First-principles data

hydroxylated ZrO<sub>2</sub>(-111) in the monoclinic phase, with 4.5 bridging OH/nm², full inhibitor layer of butanethiol (bound by BuSH + OH* → C4H9S* + H2O), 1.33 nm² cell, 3.0 molecules per nm²; r2SCAN+rVV10; average length of the S–Zr bonds anchoring the molecules to the surface 2.69 Å; average Bader partial charge of the largest surface-bound fragment of a molecule -0.59 e; supercell dipole moment change from the uninhibited surface, positive when the positive end points to the vacuum -0.23 e Å
non-crystalline InGaZnO<sub>4</sub>, O atom (bonded to 1 In, 2 Ga and 1 Zn; 2.76 Å from the defect) at an O vacancy (charge +2; the missing O was bonded to 2 In and 1 Zn; nearest metals Zn at 2.1 Å, In at 2.2 Å, In at 2.4 Å, Ga at 3.1 Å and Ga at 3.4 Å); r2SCAN meta-GGA (remark: such values missed their lab check; a learned potential made the glass); ¹⁷O QCC (C_Q) 2.21 MHz; quadrupolar asymmetry parameter η<sub>Q</sub> 0.49
gas-phase reaction Rh(C5Me5)(cod) → Rh(C5Me5) + cod, cod: 1,5-cyclooctadiene; ωB97M(2)//PBE0-D3(BJ) (remark: not checked against measurements); bond dissociation enthalpy at 298 K 421.4 kJ mol⁻¹
NH<sub>3</sub>-mediated Si–N bond cleavage in the Si(OH)<sub>3</sub>-N(SiH<sub>3</sub>)<sub>2</sub> cluster model of SiN_x in water, 3 further explicit waters, etchant at 1 mol/L, associative path; PBE0-D3(BJ)/SMD//B3LYP-D4 (remark: this method missed its lab check); ΔG<sub>RC</sub> relative to isolated reactants (T = 25 °C) 11.6 kJ mol⁻¹; relative Gibbs energy of TS1 (Si-N formation, 25 °C, separated reactants taken as zero) 113.2 kJ mol⁻¹; Gibbs free energy of the intermediate (adduct) relative to the separated reactants at 25 °C 91.4 kJ mol⁻¹; free energy of the product complex with respect to the isolated reactants at 25 °C 18.8 kJ mol⁻¹
AlClI adsorbed on Al-terminated γ-TiAl(110); rev-vdW-DF2; minimum bond length from adsorbed-species aluminum to surface titanium 2.57 Å; nearest-neighbor distance from adsorbate Al to surface Al 2.81 Å; minimum bond length from adsorbed-species chlorine to surface aluminum 2.57 Å; minimum bond length from adsorbed-species iodine to surface aluminum 3.06 Å; adsorbate Al–Cl bond length 2.27 Å; adsorbate Al–I bond length 2.63 Å
the reaction CH2C* → CHC* + H* on Ni/Si-terminated NiSi(111); r2SCAN+rVV10//rev-vdW-DF2 (remark: not checked against measurements); ΔE of reaction with adsorbates at infinite separation 0.53 eV
amorphous SiO2 of ordinary density, built by bond switching, reaction Si-O + HF → Si-F + H-O of one molecule with one Si-O bond, at one 1.64 Å bond picked for a low transition state, with the attacked Si bonded to 4 O, and the leaving O to 2 Si at an angle of 129° to the bond, in the product; r2SCAN+rVV10 (remark: the glass is a bond-switching model); partial charge of the attacked silicon from Bader analysis 3.27 e; q<sub>Bader</sub>(leaving O) -1.47 e; partial charge (Bader) on the molecule's F -0.85 e; atoms-in-molecules (AIM) net charge of the transferred hydrogen 0.67 e
amorphous oxide of In and Ga in the atomic ratio 2:1, In atom (bonded to 5 O at 2.03 to 2.45 Å), defect-free, quenched sample 1; LAK on r2SCAN geometries (remark: such values missed their lab check, which had only other elements; a learned potential made the glass); QCC C_Q for In-115 182 MHz
(001)Si/SiO<sub>2</sub> structure (model no. 2), Si atom (bonded to 2 O at 1.58 to 1.59 Å, 1 H at 1.67 Å and 1 Si at 2.34 Å; bonded to the added H; 1.1 Å into the Si from the interface) at a regular Si-Si bond with added H (charge +1; 1.9 Å into the Si from the interface) in a stack; HSE06 hybrid DFT (remark: one small model of the interface); net charge on Si from ground-state IAO population analysis 1.28 e
gas-phase reaction Sn(iPr)(NMe2)3 → Sn(iPr)(NMe2)2 + NMe2; CCSD(T)//PBE0-D3(BJ) (remark: not checked against measurements); bond dissociation enthalpy at 298 K 254.0 kJ mol⁻¹
H adatom layer on the (111) face of copper, 0.9 nm² cell; harmonic free energies on rev-vdW-DF2 (remark: rough, and ignores reactions); equilibrium adlayer density at 200 °C in 10 Pa H<sub>2</sub> 0.0 per nm²; equilibrium adlayer density at 300 °C in 10 Pa H<sub>2</sub> 0.0 per nm²; equilibrium adlayer density at 400 °C in 10 Pa H<sub>2</sub> 0.0 per nm²
reaction (CH3)2NNH2* → N(CH3)2* + NH2* on Ru(0001) precovered with 1.9 (EtCp) per nm², 1.59 nm² cell; harmonic transition-state theory on rev-vdW-DF2 (remark: this method missed its lab check on clean surfaces' barriers; any barrier to entering the layer is left out; may be too fast, as any rise to the separated fragments isn't counted); log10(s<sub>r</sub>) at 300 °C, with s<sub>r</sub> the reactive sticking coefficient without blocking by the layer 0.0